Simulation summary

pair of neutral H and Rh atoms in vacuum, lowest electronic state obtained, classical binary collision, repulsive part of the potential only, energy in the centre-of-mass frame; scalar-relativistic CCSD(T) (remark: not checked against measurements); σ$_{m}$ at 100 eV: 1.03 Å²; σ$_{m}$ at 300 eV: 0.511 Å²; σ$_{m}$ at 1000 eV: 0.182 Å²; σ$_{m}$ at 3000 eV: 0.0577 Å²
an isolated pair of neutral S and Ge atoms, lowest electronic state found, classical scattering by the repulsive part of the potential, by centre-of-mass energy; scalar-relativistic r2SCAN (remark: not checked against measurements); σ$_{m}$ at 100 eV: 3.35 Å²; σ$_{m}$ at 300 eV: 1.95 Å²; σ$_{m}$ at 1000 eV: 1.00 Å²; σ$_{m}$ at 3000 eV: 0.475 Å²
an isolated pair of neutral Sc and Sn atoms, lowest electronic state found, classical scattering by the repulsive part of the potential, by centre-of-mass energy; scalar-relativistic LDA (remark: not checked against measurements); σ$_{m}$ at 100 eV: 4.57 Å²; σ$_{m}$ at 300 eV: 2.73 Å²; σ$_{m}$ at 1000 eV: 1.42 Å²; σ$_{m}$ at 3000 eV: 0.719 Å²
pair of neutral Pd and Lu atoms in vacuum, lowest electronic state obtained, classical binary collision, repulsive part of the potential only, energy in the centre-of-mass frame; scalar-relativistic LDA (remark: not checked against measurements); σ$_{m}$ at 100 eV: 4.74 Å²; σ$_{m}$ at 300 eV: 3.19 Å²; σ$_{m}$ at 1000 eV: 1.91 Å²; σ$_{m}$ at 3000 eV: 1.08 Å²
pair of neutral O and Co atoms in vacuum, lowest electronic state obtained, classical binary collision, repulsive part of the potential only, energy in the centre-of-mass frame; scalar-relativistic ωB97M-V (remark: not checked against measurements); σ$_{m}$ at 100 eV: 1.98 Å²; σ$_{m}$ at 300 eV: 1.16 Å²; σ$_{m}$ at 1000 eV: 0.589 Å²; σ$_{m}$ at 3000 eV: 0.258 Å²
pair of neutral K and Mn atoms in vacuum, lowest electronic state obtained, classical binary collision, repulsive part of the potential only, energy in the centre-of-mass frame; scalar-relativistic LDA (remark: not checked against measurements); σ$_{m}$ at 100 eV: 3.10 Å²; σ$_{m}$ at 300 eV: 1.81 Å²; σ$_{m}$ at 1000 eV: 0.955 Å²; σ$_{m}$ at 3000 eV: 0.452 Å²
an isolated pair of neutral Ca and Ti atoms, lowest electronic state found, classical scattering by the repulsive part of the potential, by centre-of-mass energy; scalar-relativistic LDA (remark: not checked against measurements); σ$_{m}$ at 100 eV: 3.28 Å²; σ$_{m}$ at 300 eV: 1.90 Å²; σ$_{m}$ at 1000 eV: 0.956 Å²; σ$_{m}$ at 3000 eV: 0.441 Å²
pair of neutral Ne and Ba atoms in vacuum, lowest electronic state obtained, classical binary collision, repulsive part of the potential only, energy in the centre-of-mass frame; scalar-relativistic CCSD(T) (remark: not checked against measurements); σ$_{m}$ at 100 eV: 3.60 Å²; σ$_{m}$ at 300 eV: 2.14 Å²; σ$_{m}$ at 1000 eV: 1.08 Å²
pair of neutral Zr and Cd atoms in vacuum, lowest electronic state obtained, classical binary collision, repulsive part of the potential only, energy in the centre-of-mass frame; scalar-relativistic CCSD(T) (remark: not checked against measurements); σ$_{m}$ at 100 eV: 5.07 Å²; σ$_{m}$ at 300 eV: 3.18 Å²; σ$_{m}$ at 1000 eV: 1.82 Å²; σ$_{m}$ at 3000 eV: 0.970 Å²
pair of neutral Be and Fe atoms in vacuum, lowest electronic state obtained, classical binary collision, repulsive part of the potential only, energy in the centre-of-mass frame; scalar-relativistic LDA (remark: not checked against measurements); σ$_{m}$ at 100 eV: 1.59 Å²; σ$_{m}$ at 300 eV: 0.868 Å²; σ$_{m}$ at 1000 eV: 0.365 Å²; σ$_{m}$ at 3000 eV: 0.145 Å²
pair of neutral C and Ba atoms in vacuum, lowest electronic state obtained, classical binary collision, repulsive part of the potential only, energy in the centre-of-mass frame; scalar-relativistic LDA (remark: not checked against measurements); σ$_{m}$ at 100 eV: 2.97 Å²; σ$_{m}$ at 300 eV: 1.71 Å²; σ$_{m}$ at 1000 eV: 0.802 Å²; σ$_{m}$ at 3000 eV: 0.351 Å²
pair of neutral Na and Si atoms in vacuum, lowest electronic state obtained, classical binary collision, repulsive part of the potential only, energy in the centre-of-mass frame; scalar-relativistic MP2 (remark: not checked against measurements); σ$_{m}$ at 100 eV: 2.35 Å²; σ$_{m}$ at 300 eV: 1.33 Å²; σ$_{m}$ at 1000 eV: 0.560 Å²; σ$_{m}$ at 3000 eV: 0.222 Å²
an isolated pair of neutral Mn and Zn atoms, lowest electronic state found, classical scattering by the repulsive part of the potential, by centre-of-mass energy; scalar-relativistic ωB97M-V (remark: not checked against measurements); σ$_{m}$ at 100 eV: 3.51 Å²; σ$_{m}$ at 300 eV: 2.09 Å²; σ$_{m}$ at 1000 eV: 1.08 Å²; σ$_{m}$ at 3000 eV: 0.569 Å²
pair of neutral N and Tc atoms in vacuum, lowest electronic state obtained, classical binary collision, repulsive part of the potential only, energy in the centre-of-mass frame; scalar-relativistic ωB97M-V (remark: not checked against measurements); σ$_{m}$ at 100 eV: 2.38 Å²; σ$_{m}$ at 300 eV: 1.50 Å²; σ$_{m}$ at 1000 eV: 0.745 Å²; σ$_{m}$ at 3000 eV: 0.332 Å²
an isolated pair of neutral Se and Rb atoms, lowest electronic state found, classical scattering by the repulsive part of the potential, by centre-of-mass energy; scalar-relativistic r2SCAN (remark: not checked against measurements); σ$_{m}$ at 100 eV: 4.67 Å²; σ$_{m}$ at 300 eV: 2.80 Å²; σ$_{m}$ at 1000 eV: 1.47 Å²; σ$_{m}$ at 3000 eV: 0.774 Å²
pair of neutral B and Ta atoms in vacuum, lowest electronic state obtained, classical binary collision, repulsive part of the potential only, energy in the centre-of-mass frame; scalar-relativistic Hartree-Fock (remark: not checked against measurements); σ$_{m}$ at 100 eV: 2.52 Å²; σ$_{m}$ at 300 eV: 1.47 Å²; σ$_{m}$ at 1000 eV: 0.706 Å²; σ$_{m}$ at 3000 eV: 0.321 Å²
pair of neutral Ca and In atoms in vacuum, lowest electronic state obtained, classical binary collision, repulsive part of the potential only, energy in the centre-of-mass frame; scalar-relativistic CCSD(T) (remark: not checked against measurements); σ$_{m}$ at 100 eV: 4.60 Å²; σ$_{m}$ at 300 eV: 2.68 Å²; σ$_{m}$ at 1000 eV: 1.40 Å²; σ$_{m}$ at 3000 eV: 0.701 Å²
pair of neutral Sc and I atoms in vacuum, lowest electronic state obtained, classical binary collision, repulsive part of the potential only, energy in the centre-of-mass frame; scalar-relativistic ωB97M-V (remark: not checked against measurements); σ$_{m}$ at 100 eV: 5.01 Å²; σ$_{m}$ at 300 eV: 2.97 Å²; σ$_{m}$ at 1000 eV: 1.48 Å²; σ$_{m}$ at 3000 eV: 0.743 Å²
an isolated pair of neutral H and Hf atoms, lowest electronic state found, classical scattering by the repulsive part of the potential, by centre-of-mass energy; scalar-relativistic LDA (remark: not checked against measurements); σ$_{m}$ at 100 eV: 1.17 Å²; σ$_{m}$ at 300 eV: 0.568 Å²; σ$_{m}$ at 1000 eV: 0.222 Å²; σ$_{m}$ at 3000 eV: 0.0821 Å²
pair of neutral H and F atoms in vacuum, lowest electronic state obtained, classical binary collision, repulsive part of the potential only, energy in the centre-of-mass frame; scalar-relativistic r2SCAN (remark: not checked against measurements); σ$_{m}$ at 100 eV: 0.362 Å²; σ$_{m}$ at 300 eV: 0.156 Å²; σ$_{m}$ at 1000 eV: 0.0423 Å²
pair of neutral S and Se atoms in vacuum, lowest electronic state obtained, classical binary collision, repulsive part of the potential only, energy in the centre-of-mass frame; scalar-relativistic Hartree-Fock (remark: not checked against measurements); σ$_{m}$ at 100 eV: 3.73 Å²; σ$_{m}$ at 300 eV: 2.15 Å²; σ$_{m}$ at 1000 eV: 1.06 Å²; σ$_{m}$ at 3000 eV: 0.501 Å²
pair of neutral Mn and In atoms in vacuum, lowest electronic state obtained, classical binary collision, repulsive part of the potential only, energy in the centre-of-mass frame; scalar-relativistic Hartree-Fock (remark: not checked against measurements); σ$_{m}$ at 100 eV: 4.60 Å²; σ$_{m}$ at 300 eV: 2.74 Å²; σ$_{m}$ at 1000 eV: 1.43 Å²; σ$_{m}$ at 3000 eV: 0.763 Å²
pair of neutral La and Hf atoms in vacuum, lowest electronic state obtained, classical binary collision, repulsive part of the potential only, energy in the centre-of-mass frame; scalar-relativistic r2SCAN (remark: not checked against measurements); σ$_{m}$ at 100 eV: 5.60 Å²; σ$_{m}$ at 300 eV: 3.66 Å²; σ$_{m}$ at 1000 eV: 2.12 Å²; σ$_{m}$ at 3000 eV: 1.20 Å²
pair of neutral O and Ne atoms in vacuum, lowest electronic state obtained, classical binary collision, repulsive part of the potential only, energy in the centre-of-mass frame; scalar-relativistic CCSD(T) (remark: not checked against measurements); σ$_{m}$ at 100 eV: 1.49 Å²; σ$_{m}$ at 300 eV: 0.817 Å²; σ$_{m}$ at 1000 eV: 0.354 Å²; σ$_{m}$ at 3000 eV: 0.127 Å²
pair of neutral Mo and Pd atoms in vacuum, lowest electronic state obtained, classical binary collision, repulsive part of the potential only, energy in the centre-of-mass frame; scalar-relativistic LDA (remark: not checked against measurements); σ$_{m}$ at 100 eV: 4.55 Å²; σ$_{m}$ at 300 eV: 3.03 Å²; σ$_{m}$ at 1000 eV: 1.79 Å²; σ$_{m}$ at 3000 eV: 0.966 Å²
pair of neutral Fe and Hg atoms in vacuum, lowest electronic state obtained, classical binary collision, repulsive part of the potential only, energy in the centre-of-mass frame; scalar-relativistic PBE0 (remark: not checked against measurements); σ$_{m}$ at 100 eV: 4.64 Å²; σ$_{m}$ at 300 eV: 2.88 Å²; σ$_{m}$ at 1000 eV: 1.62 Å²; σ$_{m}$ at 3000 eV: 0.901 Å²
pair of neutral Sc and Se atoms in vacuum, lowest electronic state obtained, classical binary collision, repulsive part of the potential only, energy in the centre-of-mass frame; scalar-relativistic PBE0 (remark: not checked against measurements); σ$_{m}$ at 100 eV: 3.97 Å²; σ$_{m}$ at 300 eV: 2.37 Å²; σ$_{m}$ at 1000 eV: 1.17 Å²; σ$_{m}$ at 3000 eV: 0.577 Å²
pair of neutral Ga and Hg atoms in vacuum, lowest electronic state obtained, classical binary collision, repulsive part of the potential only, energy in the centre-of-mass frame; scalar-relativistic Hartree-Fock (remark: not checked against measurements); σ$_{m}$ at 100 eV: 4.84 Å²; σ$_{m}$ at 300 eV: 3.13 Å²; σ$_{m}$ at 1000 eV: 1.75 Å²; σ$_{m}$ at 3000 eV: 0.972 Å²
an isolated pair of neutral Ca and Ge atoms, lowest electronic state found, classical scattering by the repulsive part of the potential, by centre-of-mass energy; scalar-relativistic ωB97M-V (remark: not checked against measurements); σ$_{m}$ at 100 eV: 3.81 Å²; σ$_{m}$ at 300 eV: 2.22 Å²; σ$_{m}$ at 1000 eV: 1.09 Å²; σ$_{m}$ at 3000 eV: 0.545 Å²
an isolated pair of neutral Ni and La atoms, lowest electronic state found, classical scattering by the repulsive part of the potential, by centre-of-mass energy; scalar-relativistic r2SCAN (remark: not checked against measurements); σ$_{m}$ at 100 eV: 4.04 Å²; σ$_{m}$ at 300 eV: 2.68 Å²; σ$_{m}$ at 1000 eV: 1.55 Å²; σ$_{m}$ at 3000 eV: 0.830 Å²
pair of neutral Ni and Cu atoms in vacuum, lowest electronic state obtained, classical binary collision, repulsive part of the potential only, energy in the centre-of-mass frame; scalar-relativistic MP2 (remark: not checked against measurements; less sure, as one determinant describes the pair poorly); σ$_{m}$ at 100 eV: 3.36 Å²
pair of neutral Mg and Ge atoms in vacuum, lowest electronic state obtained, classical binary collision, repulsive part of the potential only, energy in the centre-of-mass frame; scalar-relativistic r2SCAN (remark: not checked against measurements); σ$_{m}$ at 100 eV: 3.01 Å²; σ$_{m}$ at 300 eV: 1.76 Å²; σ$_{m}$ at 1000 eV: 0.863 Å²; σ$_{m}$ at 3000 eV: 0.394 Å²